First-principles data

formula & symmetry & case & method & remark & result \\
\hline
H interstitial in an amorphous In-Zn mixed oxide (In:Zn = 2:1 by moles of metal) & - & charge -1 (hydroxyl), O–Zn bond lengths 1.96 and 2.06 Å, O–In 2.24 Å, H to next O 2.22 Å & DFT (r2SCAN) & a learned potential made the glass; this method's wavenumbers just missed their lab check & harmonic vibrational frequency of the O-H stretch 3349 cm⁻¹; interatomic distance of the O–H bond 0.979 Å; Bader atomic charge of H 0.50 e \\
gaseous MoO2Cl2 & - & name: dichlorodioxomolybdenum & ωB97M-V without VV10//ωB97X-D3(BJ) & - & μ 1.06 D \\
α-quartz silicon dioxide & - & $\mathrm{Nb_{Si}}$, N↑ − N↓ equivalent to 1 μB at q = 0 and 2 μB at q = -1 & HISS & - & offset ΔQ of the potential energy curve minima for charge states 0 and -1 2.79 amu^½ Å; maximum atomic displacement between charge states 0 and -1 0.27 Å \\
interstitial Na in amorphous WO$_3$ & - & charge state q = +1, arithmetic mean over cells & DFT (r2SCAN) & a learned potential made the glass & q$_{Bader}$(Na) at the starting point of migration 0.94 e; N↑ − N↓ in the initial state of migration 0 μB; d$_{NN}$(Na) in the initial state of migration 2.32 Å; strain energy of the amorphous host at the initial state of the hop 0.23 eV \\
tetragonal P42/nmc ZrO$_2$ with Si substituting 6.25% of the cations & - & in-plane lattice fixed to the polar phase's (111) plane at 0% biaxial strain, most stable orientation of this phase, one Zr$_{30}$Si$_2$O$_{64}$ special quasirandom structure & r2SCAN+rVV10 & this method missed its lab check; functionals disagree widely & mean static dielectric constant at fixed strain 47.2; out-of-plane static permittivity at fixed strain, fourfold axis about 55° from the film normal 40.2; ε$_{min}$^S (static, smallest principal value) 19.6; median principal value of the static relative permittivity tensor, constant strain 47.2; maximum principal value of the clamped static dielectric tensor (constant strain) 74.9 \\
isolated neutral K–Zr diatomic system & - & lowest electronic state found, relative to the separated-atom limit & scalar-relativistic r2SCAN & not checked against measurements; r2SCAN's free Zr atom has a configuration that isn't the lowest in CCSD(T) & interaction energy ΔE$_{int}$ at 1.6 Å 13.79 eV; interaction energy ΔE$_{int}$ at 1.8 Å 6.373 eV; interaction energy ΔE$_{int}$ at 2 Å 2.902 eV; interaction energy ΔE$_{int}$ at 2.2 Å 1.305 eV; interaction energy ΔE$_{int}$ at 2.4 Å 0.511 eV; interaction energy ΔE$_{int}$ at 2.6 Å 0.040 eV \\
HZO & Pc & $\mathrm{Rh_{Hf}}$, ordered phase of the alloy, minimum-energy defect configuration at each q & DD-r2SCAN & the supercell may bias an open shell's anisotropy; not checked against measurements & lowest principal elastic dipole moment at charge 0 (positive sign: defect expands the lattice) -5.7 eV; second-largest principal component of the elastic dipole tensor for charge state 0 (positive if the defect expands the lattice) -2.1 eV; largest principal value of the elastic dipole tensor in charge state 0 (positive for lattice expansion) 4.2 eV \\
gas-phase reaction Cu(hfac)(C2H4) → Cu(hfac) + C2H4 & - & hfac: hexafluoroacetylacetonato & ωB97M(2)//PBE0-D3(BJ) & this method missed its lab check & reaction enthalpy for bond cleavage at 298 K 179.3 kJ mol⁻¹ \\